Computed values

| compound | symmetry | system | theory | remark | result | experiment |
|---|---|---|---|---|---|---|
| (001) Cr9C7N2 surface | Amm2 | spin-unpolarized | r2SCAN | - | E_surf 3.64 J/m² | - |
| Cs2Hg2CdGeTe6 | C2/c | temperature: 300 | Boltzmann equation in PET-MAD, on a structure that the potential relaxed and DFT didn't | - | phonon ⟨Γ/ω⟩ at 300 K (MLIP, BTE) 8.70 % | - |
| PtB | P-3m1 | - | r2SCAN | - | density 14.73 g/cm3; energy above the convex hull of competing phases 9 meV/atom; energy of cohesion 6.14 eV per atom; density of states at the Fermi energy 0.08 per eV per atom | PtB (P63/mmc): density 17.253 g/cm³ (X-ray) |
| TiW3 | R-3m | (12-38) surface | r2SCAN | - | work function φ 4.11 eV | - |
| CuCd2AlSe4 | I-42m | - | r2SCAN+rVV10 | - | volume 24.7 Å³ per atom | - |
| BN | Pm-3n | - | HSE06, on the structure from r2SCAN | - | ion-clamped dielectric constant from the HSE06 hybrid functional 2.63 | BN (cubic): electronic permittivity 4.5 (polycrystal, 298 K, hot-pressed compact of crystallites, infrared reflectivity oscillator analysis) |
| (100) Sr6Mg23Zn surface | Fm-3m | same orientation, cut at a different position | r2SCAN | - | E_surf 0.73 J/m² | - |
| PdTe4 | Pmna | - | r2SCAN+rVV10 | - | ωp,a 3.14 eV; b-axis plasma frequency 2.36 eV; plasma frequency ωp along c 3.40 eV; maximum plasma frequency over all directions 3.40 eV | - |
| Ba4PbBi2 | I-42d | - | r2SCAN | - | calculated energy band gap 0.00 eV | - |
| TiBeB | P63/mmc | - | r2SCAN | - | volume 9.7 Å³ per atom | - |
| Ti2TeO6 | Pbcn | - | HSE06 | without LO-TO splitting | highest optical phonon frequency at Γ 885 cm-1 | - |
| Sb2TeSe2 | P-3m1 | temperature: 600, bands: hse06, carriers: holes, doping: 19 | phonons at Γ and the response to a field (r2SCAN+rVV10) | - | static permittivity entered in the AMSET transport calculation 170.0; effective PO phonon energy ħω_PO 21 meV | - |
| AlSF | I-4m2 | - | r2SCAN | - | formation enthalpy -2.35 eV per atom | - |
| LiSr(CN2)(OCN) | Cmcm | - | r2SCAN | - | modulus of rigidity 11 GPa; tensile modulus 31 GPa | - |
| Ca6N2Te3 | R-3c | - | r2SCAN+rVV10 | - | density 4.00 g/cm3; energy above the convex hull of competing phases -76 meV/atom; energy of cohesion 4.34 eV per atom | - |
| CaSn3 | Pm-3m | - | LDA | - | incompressibility 56 GPa | - |